With optB86b-vdW on r2SCAN geometries, we obtain for dissolved Zn in TiC [Fm-3m] (rich limits set by the pure elements or spontaneous vacancies, ignoring other compounds) (remark: the same calculation in r2SCAN missed its lab check) an activation energy for C-vacancy-mediated diffusion at equilibrium under Ti-rich conditions, referenced to the most stable site of 2.76 eV and an activation energy for C-vacancy-mediated diffusion at equilibrium under C-rich conditions, referenced to the most stable site of 3.62 eV.
With RPBE on r2SCAN geometries, we obtain for Pt solute in TaC [Fm-3m] (chemical-potential range limited by precipitation of the pure elements or by vacancies forming spontaneously, without other compounds as competing phases) (remark: the same calculation in r2SCAN missed its lab check) an activation energy for C-vacancy-mediated diffusion at equilibrium under Ta-rich conditions, referenced to the most stable site of 3.00 eV and an activation energy for C-vacancy-mediated diffusion at equilibrium under C-rich conditions, referenced to the most stable site of 3.54 eV.
Calculations on Ru solute in MoC [P-6m2] (chemical-potential range limited by precipitation of the pure elements or by vacancies forming spontaneously, without other compounds as competing phases) with optB86b-vdW on r2SCAN geometries (remark: the same calculation in r2SCAN missed its lab check; may not be converged with the cell's size; this route is in doubt) yield an activation energy for C-vacancy-mediated diffusion at equilibrium under Mo-rich conditions, referenced to the most stable site of 8.75 eV and an activation energy for C-vacancy-mediated diffusion at equilibrium under C-rich conditions, referenced to the most stable site of 10.10 eV.